Simulation summary

Lu2ZrN2 (P-3m1), (10-13) surface; r²SCAN+rVV10; work function Φ 2.9 eV
MgTiTa2N4(10-11) surface (P-3m1); DFT-r2SCAN; work function Φ 3.8 eV
CaTi3Sb4(0 0 1) surface (Fmmm); r²SCAN+rVV10; work function Φ 3.5 eV
Ba3Th3MoSb2(10-10) surface (P-62m); DFT-PBEsol; work function Φ 2.4 eV
La4CuAlAs2F2(0001) surface (P63/mmc); DFT-r2SCAN; work function Φ 1.7 eV
RhPb(20-21) surface (P6/mmm); r²SCAN+rVV10; work function Φ 4.4 eV
B82-Zr2Al(10-12) surface (P63/mmc); DFT-r2SCAN; work function Φ 3.8 eV
Sr2Th3Ge3C(0001) surface (P63/mcm); DFT-r2SCAN; work function Φ 2.4 eV
BaCe2O4 (Cmcm), (001) surface; DFT-r2SCAN; work function Φ 2.4 eV
Nb2Sb3S4(0 0 1) surface (P21/m); r²SCAN+D3; work function Φ 6.1 eV
Mn3Co(1 1 1) surface (P4/mmm); DFT-r2SCAN; work function Φ 4.7 eV
VNi5Ge3(11-20) surface (P63/mcm); DFT-r2SCAN; work function Φ 4.8 eV
SrSn(0 1 0) surface (Cmcm); DFT-r2SCAN; work function Φ 2.0 eV
MgPt2Si (P63/mmc), (10-16) surface; DFT-r2SCAN; work function Φ 4.3 eV
Ni5ZnGe3 (P63/mcm), (10-12) surface, no spin; DFT-r2SCAN; work function Φ 4.6 eV
SrPdSi(2 0 1) surface (P213); DFT-r2SCAN; work function Φ 3.5 eV